Simulation summary

compound & space group & case & theory & remark & result \\
\hline
hydroxylated α-cristobalite SiO$_{2}$(101) (single silanols, 4.9 OH/nm²) & - & band of the Si-O stretch of O bonded to Mo and Si (mixed with the Mo-O stretch of O bonded to Mo and Si; one mode per cell) at the reacting site before the step O-MoCl3(OH)* + H2O → O-MoCl2(OH)2* + HCl (earlier: MoCl5 binds at O-H and loses Cl as HCl, then H2O replaces the grafted group's Cl with OH, releasing HCl), supercell cross-section 1.6 nm² & r2SCAN+rVV10 & such values missed their lab check in r2SCAN+rVV10 & harmonic frequency 974 1/cm; vibrational wavenumber in the harmonic approximation with hydrogen exchanged for deuterium 975 1/cm \\
the reaction CHCO* → CH* + CO* on Ir(100) & - & - & rev-vdW-DF2 & this method missed its lab check & reaction barrier measured from the adsorbed reactant 0.50 eV \\
CF$_{2}$ on fluorinated MgO(111) whose bridging F density is 13.1 nm⁻² & - & undissociated, 1.09 molecules/nm² & ωB97M-V//r2SCAN+rVV10 & not checked against measurements & adsorption energy E$_{ads}$ (negative = exothermic) -0.14 eV \\
interstitial-type N defect near the boundary of non-crystalline Al$_{2}$O$_{3}$ on non-crystalline InGaZnO$_{4}$ & - & 1.1 Å into the amorphous InGaZnO4 from interface 1, bonded to 1 Ga + 2 O at charge +3, bonded to 1 Al + 1 Ga + 1 O + 1 Zn at charge -1, Fermi level at the VBM of amorphous InGaZnO4, against N2 molecules & DFT-r2SCAN & one site in one model; not checked against measurements & ΔH$_{f}$ (q = +2) 0.38 eV; ΔH$_{f}$ (q = 0) 2.79 eV; ΔH$_{f}$ (q = -1) 4.72 eV \\
4H-SiC(0001) with a single hydrogen atom chemisorbed on each first-layer Si atom & - & etch step (*C)3Si• + FNO(g) → (*C)3SiF + NO(g) (the dangling bond taking F from FNO), supercell cross-section 0.98 nm² & r2SCAN+rVV10 & on the hexagonally stacked one of this polytype's two terraces & slab valence band maximum (VBM) including surface states, relative to vacuum, before reaction -5.37 eV; slab conduction band minimum (CBM) including surface states, relative to vacuum, before reaction -3.63 eV; highest occupied eigenvalue of the reacted slab, referenced to the vacuum level, with no gas-phase products present -6.32 eV; E$_{LUMO}$ − E$_{vac}$ of the slab (after the step, any gaseous product desorbed) -3.50 eV \\
amorphous Co50Ta50 & - & melt-quenched, begun with parallel moments & LDA on PBEsol geometries & a learned potential made the glass & Fermi-level density of states 0.99 states/(eV atom) \\
amorphous In-Ga-Zn-O (In:Ga:Zn = 2:1:3) & - & without defects & LAK on r2SCAN geometries & such values missed their lab check, which had only other elements; a learned potential made the glass & average magnitude of the ¹¹⁵In quadrupole coupling constant C_Q (mean of 7 melt-quenched structures) 199 MHz; mean ¹¹⁵In NQCC magnitude (C_Q, lowest of 7 quenched configurations) 179 MHz; mean ¹¹⁵In NQCC magnitude (C_Q, highest of 7 quenched configurations) 224 MHz; 1σ dispersion of the mean absolute C_Q(¹¹⁵In) over 7 quenched samples 15 MHz \\
MgZn7Se8 & F-43m & Au on Mg's site, an ordered alloy, in the growth that favours it most, with chemical potentials relative to the elements of 0 eV for Au and -2.68 eV for Mg & r2SCAN with HSE06 band edges & the defect may not keep this charge in a larger cell; not checked against measurements & energy of formation for net charge +2 with the electron chemical potential at the VBM 1.60 eV \\
the sublimation Ga2(tBu)4(CH5N2)2(s) → Ga2(tBu)4(CH5N2)2(g) (CH5N2 has SMILES C[N-]N) & - & molecular crystal, space group P21/c, 2 formula units per primitive cell, hypothetical packing copied from the Al analogue, an ordered model of a disordered crystal & PBE0-D4//rev-vdW-DF2 & the same calculation in rev-vdW-DF2 missed its lab check on differences between like compounds & electronic sublimation energy (no vibrational corrections) 107.4 kJ mol⁻¹; enthalpy of sublimation at 298 K 105.0 kJ mol⁻¹; dispersion component (D4) of the static energy of sublimation 127.8 kJ mol⁻¹ \\
BSG (Si$_{30}$B$_{8}$O$_{72}$, B:Si = 4:15) & - & one H2O molecule, at one cell's bottleneck, in a ring of 6 Si, 2 B and 8 O atoms, centred 2.18 Å from the nearest atom of the undisturbed glass, closest contact H to O 1.62 Å & r2SCAN on r2SCAN+rVV10 geometries & not checked against measurements; the glass is a bond-switching model & energy barrier for permeation from the gas phase to the highest saddle point on the most favourable path through the glass 0.55 eV; activation energy for diffusion, from the most stable site to the top of the easiest path through the glass 0.97 eV \\
cubic BN & No. 216 & interstitial silver atom, chemical potentials referenced to the elemental phases & DFT-HSE06 & a lower state may be missing; not converged with the cell's size; not checked against measurements & energy of formation for net charge +2 with the electron chemical potential at the VBM 15.92 eV \\
amorphous InGaZnO$_{4}$ generated with a cooling rate of 270 K/ps & - & In atom (neighbours O at 2.12, 2.17, 2.38, 2.42 and 2.47 Å; nearest metal Ga at 3.01 Å; 2.26 Å from the defect) with the most spin in its sphere at an O vacancy holding one H (charge 0; as H on metal; the missing O was bonded to 2 In, 1 Ga and 1 Zn; nearest metals In at 2.1 Å, Zn at 2.2 Å, In at 2.3 Å, Ga at 3.2 Å and Ga at 3.4 Å) & LAK on r2SCAN geometries & a learned potential made the glass; it may ionize in a larger cell; this form is never the stable one in HSE06 & s-projected atomic spin population (PAW sphere) 0.224 electrons; n$_{p}$↑ − n$_{p}$↓ within the atomic PAW sphere 0.067 electrons; d spin density integrated over the atom's PAW sphere -0.002 electrons \\
clean TiN(100) & - & N atom (in H3N2; bonded to 2 H and N, and to Ti of the surface) of the adsorbed product of the step N2H4 → NHNH2* + H* (N2H4 dissociates at a bond to H), coverage = 0.86/nm2 & r2SCAN on r2SCAN+rVV10 geometries & the program warned about the relaxation's electronic state; the product may have lower forms & ground-state Bader charge of N -0.87 e; Bader charge on core-ionised N, counting the hole's positive charge -1.02 e; increase in the adsorbate's Bader electron population with the core hole (an overestimate of the charge transfer) 0.55 \\
dissociation of adsorbed WBr into adsorbed W and Br on the Si-terminated (112) surface of tetragonal WSi$_{2}$ precovered with 14.5 Si per nm² & - & cell cross-section 1.24 nm^2 & rev-vdW-DF2 & this method missed its lab check on clean surfaces' barriers; the surface itself rearranges; the layer rearranges into a lower form than its reference; the barrier may be too high, as the path starts above the reactants' lowest state; the search may have missed a lower arrangement of the layer & reaction barrier measured from the adsorbed reactant 0.73 eV \\
cubic NiSi$_{2}$ & No. 225 & aluminum interstitial migration & PBEsol on r2SCAN geometries & not checked against measurements & activation energy for migration in three dimensions 1.36 eV; transition-state solution energy of Al, highest saddle, vs. elemental bulk Al 4.53 eV \\
amorphous Ga-Zn-O with Ga:Zn = 2:1 & - & Zn atom (bonded to 4 O; 3.36 Å from the defect) at an O vacancy with one H 3.4 Å away (charge +1; as H on metal; the missing O was bonded to 2 Ga and 1 Zn; the metals nearest to the vacant site are Ga at 1.7 Å, Ga at 2.0 Å, Zn at 2.1 Å, Ga at 3.3 Å and Zn at 3.4 Å) & LAK on r2SCAN geometries & such values missed their lab check; a learned potential made the glass & QCC C_Q for Zn-67 -26.7 MHz \\
single NO molecule on suspended graphene with a one-ring hexavacancy whose 6 edge carbons are substituted by nitrogen & - & - & RPBE-D3(0) on r2SCAN+rVV10 geometries & r2SCAN+rVV10 missed its lab check on the few such cases measured; may not be converged & physisorption energy (negative if bound) -0.370 eV \\
amino-functionalized (001) facet of monoclinic-phase HfO$_{2}$, carrying 3.8 NH$_{2}$ bridges and 3.8 OH bridges per nm² & - & C atom (in C8H25N4Sn; bonded to 3 H and N; 1.7 Å above the adsorbate-free surface's top heavy atom; one of 6 alike) of reacted Sn(NMe2)4 (turned into C8H25N4Sn (with H from the slab, on Hf and N)), coverage = 0.95/nm2 & r2SCAN ΔSCF on r2SCAN+rVV10 geometries & not checked against measurements; the surface is metastable, as it has a lower form; other products may be lower & C 1s BE shift vs. C bonded to 3 H and N in Sn(NMe2)4(g) -1.34 eV; initial-state shift ΔE$_{init}$(C 1s) relative to C bonded to 3 H and N in a free Sn(NMe2)4 molecule -0.06 eV; ΔBE_FS(C 1s) vs. C bonded to 3 H and N in gas-phase Sn(N(CH3)2)4 -1.28 eV \\
regular Ga–O bond, near-interface, HfO$_{2}$ on GaN(0001) & - & 0.0 Å into the GaN from interface 1, the Ga face, (0001), of GaN against HfO2, total charge 0, reaction: among the atoms of Ga-O + H2, a step that breaks O-Hf, O-Hf, Hf-O, Hf-O, Hf-H, Hf-O, O-Hf and H-H and forms O-H, O-Hf, Hf-O, O-Hf, Hf-O, Hf-O, Hf-H and Hf-O & DFT-r2SCAN & one path at one site in one model; may include a change elsewhere in the stack; not checked against measurements & ΔE$_{rxn}$ -0.10 eV \\
H adatom on Si-precovered (13.7 per nm²), Si-terminated NbSi$_{2}$(10$\bar{1}$2) & - & cell cross-section 1.53 nm^2 & rev-vdW-DF2 & the layer has a lower arrangement that the search missed & Bader net charge Q$_{ads}$ -0.61 e; ΔΦ (after minus before adsorption) -0.09 eV; highest adsorbate normal-mode frequency (harmonic approximation) 2030 1/cm \\
clean Ru(0001) surface & - & band of the C-C stretch of CH bonded to two C and Ru (mixed with the bend of CH bonded to two C and two Ru; the 2nd highest in wavenumber of 4 such; one mode per cell) at the reacting site after the step RuCp2 → C10H9Ru* + H* (RuCp2 dissociates at a C-H bond of a ring), supercell cross-section 1.0 nm² & r2SCAN+rVV10 & not checked against measurements; the product may have lower forms & infrared intensity I$_{⊥}$ (per cell, field perpendicular to the surface plane) 1.2 km/mol \\
Be-Hf codoped zincblende GaN with 4.17% and 4.17% of the cations replaced, respectively & - & fully relaxed, single Ga$_{44}$Be$_{2}$Hf$_{2}$N$_{48}$ SQS & DFT-r2SCAN & not checked against measurements & energy difference from the wurtzite phase, E − E$_{wurtzite}$ 25.2 meV per formula unit \\
a-LaAlO$_{3}$ & - & reaction La-O + HBr → La-Br + H-O of one molecule with one La-O bond, a single bond of length 2.45 Å selected for low TS energy, target La bound to 7 O, departing O bound to 1 Al plus 2 La at 96° and 122° from the bond & rev-vdW-DF2 on r2SCAN+rVV10 geometries & the same calculation in r2SCAN+rVV10 missed its lab check on reaction energies; a learned potential made the glass; other bonds change too; the search is unsure in glasses with a metal; the molecule falls apart with no barrier; the attacked bond doesn't fully break; includes a lasting rearrangement of the glass & E(product) − E(empty glass) − E(free molecule) -0.72 eV \\
α-Al$_{2}$O$_{3}$(0001) surface, hydroxylated to 5.1 terminal OH nm⁻² and 5.1 bridging OH nm⁻² & - & reaction O-H* + SiH(NMe2)3 → O-SiH(NMe2)2* + HNMe2 (first ligand exchange), periodic surface cell, 1.37 nm² & transition-state theory on ωB97M-V//r2SCAN+rVV10 & r2SCAN+rVV10 missed its lab check on barriers; a lower path may exist & log10 of the rate constant in s⁻¹ from the adsorbed state at 100 °C -1.1; log10 of the rate constant in s⁻¹ from the adsorbed state at 200 °C 1.8; log10 of the rate constant in s⁻¹ from the adsorbed state at 300 °C 3.7; log10 of the rate constant in s⁻¹ from the adsorbed state at 400 °C 5.0 \\